First-principles data

Q: What does r2SCAN molecular dynamics give for the recoil ejection of HfCl from the surface of hydroxylated monoclinic HfO2(001), with 7.6 bridging OH per nm², then modified (OH replaced by Cl: 5.7 per nm²) (kick along the outward normal to the group HfCl as a whole with ligands that it shared with its neighbours, which has 4 Hf-O, 1 Hf-Cl and 1 Cl-Hf bonds to the surface and whose Hf lies 2.52 Å below the highest atom, 1.06 nm² cell at 0 K, one trajectory after a recoil of 13.77 eV, the departing fragment being the kicked atoms with any ligands that hung on them, less any that have broken away) (remark: may be off, as the trajectory didn't conserve energy well)?
A: The perpendicular kinetic energy of the ejecting fragment, t = 14.8 fs is 12.00 eV, the perpendicular kinetic energy of the ejecting fragment, t = 31.3 fs is 8.86 eV, the perpendicular kinetic energy of the ejecting fragment, t = 50.8 fs is 6.09 eV, the perpendicular kinetic energy of the ejecting fragment, t = 74.8 fs is 3.77 eV, the perpendicular kinetic energy of the ejecting fragment, t = 106.3 fs is 2.08 eV and the perpendicular kinetic energy of the ejecting fragment, t = 152.8 fs is 0.60 eV.